First-principles data

crystal  symmetry  theory  result
HgZn5Se2Te4  P3m1  PET-OMAD-S (machine-learned potential)  mean atomic volume 27.2 Å³/atom
MgNbCo2  P4/mmm  r2SCAN+SOC  electronic density of states near the Fermi level (within about 0.2 eV) 0.546 states/eV per atom; maximum local spin moment 1.095 Bohr magnetons; maximum absolute m_orb over all atomic sites 0.035 Bohr magnetons